Calculated properties

Formula, Symmetry, Case, Theory, Theoretical smallest direct gap [eV], measured
GaBiO4 (gallium bismuth oxide), "P3121, No. 152", -3% biaxial strain in the (0001) plane, HSE06@PBE, 2.273, -
Zn2SSe, "P3m1, No. 156", +2% biaxial strain in the (0001) plane, HSE06, 2.391, -
zinc-blende HfC, F-43m, -, rev-vdW-DF2, 0.257, -
3C-silicon carbide, -, -, rev-vdW-DF2, 4.633, "smallest direct gap 6.0 eV (3C, 298 K)"
In2PAs, "P-4m2, No. 115", -, HSE06@PBE, 0.766, -
spinel zinc indate, "Fd-3m, No. 227", -1% biaxial strain in the (001) plane, HSE06@PBE, 2.673, -
TiWO5 (titanium tungsten oxide), "Pm, No. 6", at 2.5 GPa, r²SCAN0, 3.473, -
PtPdS4 (platinum palladium sulfide), -, "sheet, +3% biaxial strain in its plane", PBE0@PBE, 2.209, -